Simulation summary

Crystal & Case & Functional & Remark & Zn 2p3/2 binding energy shift relative to the substrate peak [eV] \\
\hline
fluorinated wurtzite ZnO(10-10), with 11.9 F per nm² & surface Zn atom (bonded to 3 O and 2 F; 1.4 Å below the adsorbate-free surface's top heavy atom) beside intact adsorbed aniline, coverage 0.75 per nm² & PBEsol ΔSCF on r2SCAN+rVV10 geometries & its lab check passed, but had no case like this; the surface is metastable, as it has a lower form; a bond of the surface opens & 0.10 \\